Simulation summary

* α-Al2O3 (R-3c), interstitial H, charge 0, spin 1/2, about S6 symmetry: r2SCAN on HSE06 geometries (remark: this charge is never the stable one) total spin-up minus spin-down population of the Al atoms 0.01 electrons, total spin-up minus spin-down population of the H atoms 0.66 electrons, total spin-up minus spin-down population of the O atoms 0.33 electrons
* 2H-AlN, N_i, net charge 0, electron spin 1/2, roughly Cs local symmetry: HSE total spin-up minus spin-down population of the Al atoms 0.06 electrons, total spin-up minus spin-down population of the N atoms 0.94 electrons